Task: estimate the HSE06 hybrid DFT result for monoclinic K2Pt(H2O2)(CN)4 (space group C2/c, monoclinic).
Answer: calculated band gap 2.44 eV